{"compound": "P21/c monoclinic phase of ZrO2 with Sc dopants at 12.5% of cation sites and charge-neutralizing O vacancies at 3.12% of sites", "system": "fully relaxed Zr28Sc4O62 supercell, one special quasi-random structure", "method": "r2SCAN", "remark": "not checked against measurements", "shortest edge of the pseudocubic cell [Å]": 5.168, "middle edge of the pseudocubic cell [Å]": 5.201, "longest edge of the pseudocubic cell [Å]": 5.323}